trigonal GaBPSb (P3m1, No. 156), neutral antisite Sb on the B sublattice, 36-atom cell; r2SCAN meta-GGA; largest shift of a host atom 0.521 Å
trigonal Ti2NbAl3 (P-3m1, No. 164); SevenNet-l3i5 (machine-learned potential); formation energy -0.29 eV/atom
tetragonal Cd5Hg3Te8 (P-4, No. 81), neutral missing Cd atom (site 2 of 4), 32-atom cell, from the pure elements; DFT (PBEsol); formation energy 2.23 eV
monoclinic AsSe2 (C2/m, No. 12), free-standing 2D crystal, 3 layers; r2SCAN+rVV10; ionization potential 5.18 eV
Te2As2S, Sb substituting for Te (site 1 of 2) in a sheet, 1 in 12; HSE06 hybrid DFT (remark: doubtful); work function 5.31 eV
Sc2AsTe (R-3m), Cl substituting for Te, 1 in 7; DFT-LDA (remark: doubtful: it includes the strain energy of another functional's geometry); substitution energy -0.44 eV
tetragonal Sr2Mg5Si3 (P4mm, No. 99), neutral antisite Si on the Mg sublattice (8-fold site), 30-atom cell; HSE06 hybrid DFT; density of states within about 0.4 eV of the Fermi level 0.192 states/eV per atom
Hg2Zn2STe3 (Cm), (010) surface, 8.7 Å film; r2SCAN meta-GGA; electron affinity 4.07 eV
orthorhombic HfNbN2 (Pbcm, No. 57), neutral missing Hf atom, 32-atom cell, from the pure elements; BEEF-vdW (remark: doubtful: it includes the strain energy of another functional's geometry); formation energy 3.32 eV
tetragonal Nb14MoIn (P4/mmm, No. 123), neutral H at an interstitial site, 32-atom cell; r2SCAN meta-GGA; largest shift of a host atom 0.068 Å
tetragonal Ti2ZnAl (110) (P4/mmm, No. 123), 5.9 Å film; DFT (PBEsol); surface energy 1.92 J/m2
orthorhombic V3SiC (110) (Cmcm, No. 63), 8.6 Å film; HISS; density of states within about 0.2 eV of the Fermi level 0.433 states/eV per atom
cubic PtAu7 (Fm-3m, No. 225); SOGGA11; density of states within about 0.4 eV of the Fermi level 0.280 states/eV per atom
monoclinic Mg3SSe2 (Cc, No. 9); HSE06 hybrid DFT; calculated widest gap near the Fermi level 3.833 eV; calculated gap between filled and empty levels 3.833 eV
trigonal Sn12GeSiO16 (P3m1, No. 156), neutral missing O atom (site 6 of 8), 30-atom cell; r2SCAN meta-GGA; mean outward shift of the defect site's first shell of neighbours -0.174 Å; largest shift of a host atom 0.177 Å
orthorhombic Sc2InN3 (Cmcm, No. 63), substitutional Sn impurity at the In site, 12.5% Sn; r2SCAN meta-GGA; lattice constant a 4.561 Å; lattice constant b 13.61 Å; lattice constant c 4.551 Å; mean distance from the doped site to its 6 nearest neighbours 2.229 Å; change in volume per atom -0.313 %